Simulation summary

1. W (110), bare, reaction Hf(NMe2)4 → Hf(NMe2)3* + NMe2* (Hf(NMe2)4 = tetrakis(dimethylamido)hafnium) at a full inhibitor layer of diethyl disulfide (bound by Et2S2 → 2 C2H5S*; 2.7 per nm²), less one molecule per cell,, 1.48 nm² surface unit cell, gas-phase pressure of 10 Pa: transition-state theory on r2SCAN+rVV10 (remark: not checked against measurements; an unconfirmed saddle; the inhibitors move aside, over an unknown barrier; the product can fall back, so it assumes a further step that takes 1 s; the reference layer relaxed to a lower form; with estimated vibrations) log10 of the site-normalized net reaction rate in s⁻¹ at 150 °C, with competing channels neglected -12.4, log10 of the site-normalized net reaction rate in s⁻¹ at 250 °C, with competing channels neglected -13.9, log10 of the site-normalized net reaction rate in s⁻¹ at 350 °C, with competing channels neglected -14.8
2. TiN(100) (clean surface), reaction Mo(cht)(CO)3 → Mo(cht)(CO)2* + CO* (and then CO leaves to the gas; Mo(cht)(CO)3 = tricarbonyl(cycloheptatriene)molybdenum) at a full inhibitor layer of ethanol (bound by EtOH → C2H5O* + ½ H2; 6.7 per nm²), 1.78 nm² surface unit cell, gas-phase pressure of 10 Pa: transition-state theory on rev-vdW-DF2//r2SCAN+rVV10 (remark: not checked against measurements; a higher saddle may lie on the way; from a constrained structure, not a true saddle; its electronic state is in doubt; with estimated vibrations) log10 of the site-normalized net reaction rate in s⁻¹ at 150 °C, with competing channels neglected -28.0, log10 of the site-normalized net reaction rate in s⁻¹ at 250 °C, with competing channels neglected -23.3, log10 of the site-normalized net reaction rate in s⁻¹ at 350 °C, with competing channels neglected -20.0
3. amorphous HfO2 with 6.7 OH per nm², reaction [C6H5N]H* + ZrCp(NMe2)3 → [C6H5N]Zr(C5H5)(NMe2)2* + HNMe2 (ZrCp(NMe2)3 = (cyclopentadienyl)tris(dimethylamido)zirconium) at a full inhibitor layer of aniline (bound by aniline + OH* → C6H6N* + H2O; 4.2 per nm²), 1.19 nm² cell, gas at 10 Pa: transition-state theory on r2SCAN+rVV10 (remark: not checked against measurements; from a constrained structure, not a true saddle; one patch of a glass that a learned potential made; the final products' energy is unknown; with estimated vibrations) log10 of the site-normalized net reaction rate in s⁻¹ at 150 °C, with competing channels neglected -38.4, log10 of the site-normalized net reaction rate in s⁻¹ at 250 °C, with competing channels neglected -32.1, log10 of the site-normalized net reaction rate in s⁻¹ at 350 °C, with competing channels neglected -27.8
4. Ru (101̄0), bare, reaction Ru(EtCp)2 → Ru(EtCp)* + EtCp* (Ru(EtCp)2 = bis(ethylcyclopentadienyl)ruthenium), 0.92 nm² surface unit cell, gas-phase pressure of 10 Pa: transition-state theory on r2SCAN+rVV10 (remark: this method missed its lab check on sticking probabilities; a higher saddle may lie on the way; crowded by its periodic images; its electronic state is in doubt; r2SCAN+rVV10's magnetism here may be an artefact; the adsorbed molecule has a nearly broken bond; the product can fall back, so it assumes a further step that takes 1 s; the saddle may be that of another motion; with estimated vibrations) log10 of the site-normalized net reaction rate in s⁻¹ at 150 °C, with competing channels neglected 2.7, log10 of the site-normalized net reaction rate in s⁻¹ at 250 °C, with competing channels neglected 2.2, log10 of the site-normalized net reaction rate in s⁻¹ at 350 °C, with competing channels neglected 1.9, log10 of the site-normalized net reaction rate in s⁻¹ at 450 °C, with competing channels neglected 1.6
5. amorphous SiO₂ with 4.1 OH/nm², reaction [C4H12NSi]* + Mo(MeCp)(CO)2(NO) → [C4H12NSi]Mo(MeCp)(CO)(NO)* + CO (Mo(MeCp)(CO)2(NO) = dicarbonyl(methylcyclopentadienyl)(nitrosyl)molybdenum) at a full inhibitor layer of bis(dimethylamino)dimethylsilane (bound by SiMe2(NMe2)2 + H* → SiC4H12N* + C2H7N; 2.1 per nm²), less one molecule per cell,, 1.45 nm² surface unit cell, gas-phase pressure of 10 Pa: transition-state theory on r2SCAN+rVV10 (remark: not checked against measurements; an unconfirmed saddle; one patch of a glass that a learned potential made; the reference layer relaxed to a lower form; the slab has a lower form; with estimated vibrations) log10 of the site-normalized net reaction rate in s⁻¹ at 150 °C, with competing channels neglected -19.9, log10 of the site-normalized net reaction rate in s⁻¹ at 250 °C, with competing channels neglected -16.5, log10 of the site-normalized net reaction rate in s⁻¹ at 350 °C, with competing channels neglected -14.2
6. β-Si3N4(0001) with 6.0 Cl and 6.0 NH per nm², reaction Cl* + RuO4 → RuO4Cl* (bound by one of its O in the place of that Cl), 1.50 nm² cell, gas at 10 Pa: transition-state theory on r2SCAN+rVV10 (remark: this method missed its lab check on sticking probabilities; a lower path may exist; the product can fall back, so it assumes a further step that takes 1 s) log10 of the site-normalized net reaction rate in s⁻¹ at 150 °C, with competing channels neglected -18.1, log10 of the site-normalized net reaction rate in s⁻¹ at 250 °C, with competing channels neglected -14.6, log10 of the site-normalized net reaction rate in s⁻¹ at 350 °C, with competing channels neglected -13.4, log10 of the site-normalized net reaction rate in s⁻¹ at 450 °C, with competing channels neglected -13.2
7. Mo (110), bare, reaction Mo(CO)6 → Mo(CO)5* + CO* at a full inhibitor layer of 3-hexyne (bound by hexyne → C6H9* + ½ H2; 3.3 per nm²), less one molecule per cell,, 1.54 nm² surface unit cell, gas-phase pressure of 10 Pa: transition-state theory on rev-vdW-DF2//r2SCAN+rVV10 (remark: not checked against measurements; from a constrained structure, not a true saddle; other bonds change too; the inhibitors move aside, over an unknown barrier; the top may be a constrained point on the way into the layer; with estimated vibrations) log10 of the site-normalized net reaction rate in s⁻¹ at 150 °C, with competing channels neglected -1.1, log10 of the site-normalized net reaction rate in s⁻¹ at 250 °C, with competing channels neglected -1.5, log10 of the site-normalized net reaction rate in s⁻¹ at 350 °C, with competing channels neglected -1.8
8. bare Cu(111), reaction Hf(OiPr)4 → C12H27HfO4* + H* (by C-H scission; Hf(OiPr)4 = tetraisopropoxohafnium) at a full inhibitor layer of aniline (bound by aniline → C6H6N* + ½ H2; 5.4 per nm²), 1.48 nm² cell, gas at 10 Pa: transition-state theory on optB88-vdW//r2SCAN+rVV10 (remark: not checked against measurements; a higher saddle may lie on the way; a surface atom is drawn up, over an unknown barrier; an unconfirmed saddle; assumes that the H is carried off; the inhibitors move aside, over an unknown barrier; with estimated vibrations) log10 of the site-normalized net reaction rate in s⁻¹ at 150 °C, with competing channels neglected -17.7, log10 of the site-normalized net reaction rate in s⁻¹ at 250 °C, with competing channels neglected -15.0, log10 of the site-normalized net reaction rate in s⁻¹ at 350 °C, with competing channels neglected -13.1
9. native oxide of Co metal (wurtzite CoO(0001) model, 5.7 bridging OH groups per nm²), reaction Ru(tmm)(CO)3 → C7H5O3Ru* + H* (by C-H scission, and then H2O leaves to the gas; Ru(tmm)(CO)3 = tricarbonyl(trimethylenemethane)ruthenium) at a full inhibitor layer of butanethiol (bound by BuSH + OH* → C4H9S* + H2O; 5.7 per nm²), less one molecule per cell,, 1.40 nm² surface unit cell, gas-phase pressure of 10 Pa: transition-state theory on optB88-vdW//r2SCAN+rVV10 (remark: not checked against measurements; from a constrained structure, not a true saddle; the highest top is that of the by-product's leaving; the true top may be higher; this method nearly closes the oxide's gap; with estimated vibrations) log10 of the site-normalized net reaction rate in s⁻¹ at 150 °C, with competing channels neglected -32.8, log10 of the site-normalized net reaction rate in s⁻¹ at 250 °C, with competing channels neglected -26.6, log10 of the site-normalized net reaction rate in s⁻¹ at 350 °C, with competing channels neglected -22.5
10. Si₀.₅Ge₀.₅(100) surface in which each Si–Ge dimer has OH on Si and H on Ge, with the OH alternating between the two sides of the row, reaction Ge-H* + Ru(EtCp)2 → Ge-Ru(EtCp)* + EtCpH (Ru(EtCp)2 = bis(ethylcyclopentadienyl)ruthenium) at a full inhibitor layer of (dimethylamino)trimethylsilane (bound by SiMe3(NMe2) + H* → SiC3H9* + C2H7N; 3.3 per nm²), 1.22 nm² surface unit cell, gas-phase pressure of 10 Pa: transition-state theory on HSE06-D3(BJ)//r2SCAN+rVV10 (remark: not checked against measurements; a structure isn't fully relaxed; from a constrained structure, not a true saddle; one random arrangement of the alloy; the final products' energy is unknown; with estimated vibrations) log10 of the site-normalized net reaction rate in s⁻¹ at 150 °C, with competing channels neglected -74.4, log10 of the site-normalized net reaction rate in s⁻¹ at 250 °C, with competing channels neglected -60.3, log10 of the site-normalized net reaction rate in s⁻¹ at 350 °C, with competing channels neglected -50.8
11. hydroxylated rutile SnO₂(110) carrying 4.7 terminal OH per nm² and 4.7 bridging OH per nm², reaction O-H* + MoO2Cl2 → O-MoOCl2(OH)*, 1.29 nm² surface unit cell, gas-phase pressure of 10 Pa: transition-state theory on optB88-vdW//r2SCAN+rVV10 (remark: r2SCAN+rVV10 missed its lab check on sticking probabilities; a lower path may exist; other bonds change too; sensitive to the slab's thickness; the product can fall back, so it assumes a further step that takes 1 s; the product is barely a minimum; with estimated vibrations) log10 of the site-normalized net reaction rate in s⁻¹ at 150 °C, with competing channels neglected -4.6, log10 of the site-normalized net reaction rate in s⁻¹ at 250 °C, with competing channels neglected -6.3, log10 of the site-normalized net reaction rate in s⁻¹ at 350 °C, with competing channels neglected -7.4, log10 of the site-normalized net reaction rate in s⁻¹ at 450 °C, with competing channels neglected -8.2
12. amorphous WO3 with 4.1 OH per nm² (a model of tungsten's native oxide), carrying the product of O-H* + Ru(dmbd)(CO)3 → O-Ru(CO)3(dmbd·H)*, reaction Ru(CO)3(dmbd·H)* + H2 → RuH(CO)3(dmbd·H)* + H* (with that H on an atom that held the fragment), 1.46 nm² surface unit cell, gas-phase pressure of 10 Pa: transition-state theory on rev-vdW-DF2//r2SCAN+rVV10 (remark: not checked against measurements; a by-product's leaving isn't counted; a product has no bond to the surface, and might desorb; an unconfirmed saddle; one patch of a glass that a learned potential made; other bonds change too; the product can fall back, so it assumes a further step that takes 1 s; with estimated vibrations) log10 of the site-normalized net reaction rate in s⁻¹ at 150 °C, with competing channels neglected -10.5, log10 of the site-normalized net reaction rate in s⁻¹ at 250 °C, with competing channels neglected -10.0, log10 of the site-normalized net reaction rate in s⁻¹ at 350 °C, with competing channels neglected -10.0, log10 of the site-normalized net reaction rate in s⁻¹ at 450 °C, with competing channels neglected -10.0
13. (0001) facet of wurtzite-type ZnO bearing 5.6 bridging hydroxyl (OH) groups per square nanometer, reaction O-H* + Ru(EtCp)2 → O-Ru(EtCp)* + EtCpH (Ru(EtCp)2 = bis(ethylcyclopentadienyl)ruthenium) at a full inhibitor layer of (dimethylamino)trimethylsilane (bound by SiMe3(NMe2) + H* → SiC3H9* + C2H7N; 2.8 per nm²), 1.44 nm² surface unit cell, gas-phase pressure of 10 Pa: transition-state theory on HSE06-D3(BJ)//r2SCAN+rVV10 (remark: not checked against measurements; from a constrained structure, not a true saddle; the final products' energy is unknown; the polar slab has an unscreened field; with estimated vibrations) log10 of the site-normalized net reaction rate in s⁻¹ at 150 °C, with competing channels neglected -55.4, log10 of the site-normalized net reaction rate in s⁻¹ at 250 °C, with competing channels neglected -45.1, log10 of the site-normalized net reaction rate in s⁻¹ at 350 °C, with competing channels neglected -38.1
14. Co (0001), bare, reaction C4H9S* → C4H9* + S* at a full inhibitor layer of butanethiol (bound by BuSH → C4H9S* + ½ H2; 6.1 per nm²), surface cell area 1.47 nm²: transition-state theory on r2SCAN+rVV10 (remark: this method missed its lab check on layers' densities and losses; other bonds change too; the product can fall back, so it assumes a further step that takes 1 s; the products may lie far above their lowest places; with estimated vibrations) log10 of the site-normalized net reaction rate in s⁻¹ at 150 °C, with competing channels neglected -9.8, log10 of the site-normalized net reaction rate in s⁻¹ at 250 °C, with competing channels neglected -8.0
15. distorted bare cubic TaN(100) surface, reaction MoO2Cl2 → MoO2Cl* + Cl* at a full inhibitor layer of aniline (bound by aniline → C6H6N* + ½ H2; 3.9 per nm²), 1.54 nm² surface unit cell, gas-phase pressure of 10 Pa: transition-state theory on optB88-vdW//r2SCAN+rVV10 (remark: not checked against measurements; a surface atom is drawn up, over an unknown barrier; from a constrained structure, not a true saddle; its electronic state is in doubt; the adsorbed precursor is ionized, so this holds only at about one per cell; the ideal slab's distortion is peculiar to this cell; the product can fall back, so it assumes a further step that takes 1 s; the top may be a constrained point on the way into the layer; with estimated vibrations) log10 of the site-normalized net reaction rate in s⁻¹ at 250 °C, with competing channels neglected -5.5, log10 of the site-normalized net reaction rate in s⁻¹ at 400 °C, with competing channels neglected -7.4, log10 of the site-normalized net reaction rate in s⁻¹ at 550 °C, with competing channels neglected -8.8
16. amorphous Si₂N₂O surface model with NH₂, OH and NH groups at respective areal densities of 1.7, 3.4 and 3.4 nm⁻², reaction O-H* + Ru(dmbd)(CO)3 → O-Ru(CO)3(dmbd·H)* (Ru(dmbd)(CO)3 = tricarbonyl(2,3-dimethylbutadiene)ruthenium), 1.18 nm² surface unit cell, gas-phase pressure of 10 Pa: transition-state theory on HSE06-D3(BJ)//r2SCAN+rVV10 (remark: r2SCAN+rVV10 missed its lab check on sticking probabilities; its edge-sharing tetrahedra may be unusually reactive; one patch of a glass that a learned potential made; the product can fall back, so it assumes a further step that takes 1 s; the slab has a lower form; with estimated vibrations) log10 of the site-normalized net reaction rate in s⁻¹ at 150 °C, with competing channels neglected -16.7, log10 of the site-normalized net reaction rate in s⁻¹ at 250 °C, with competing channels neglected -13.8, log10 of the site-normalized net reaction rate in s⁻¹ at 350 °C, with competing channels neglected -12.3, log10 of the site-normalized net reaction rate in s⁻¹ at 450 °C, with competing channels neglected -12.5